Simulation summary

PBE run on crystalline AuCu (B2) at Cu-richness level 0 finished: mean work function = 5.05 eV, spread of the work function = 76 meV, mean surface stress = -0.224 N/m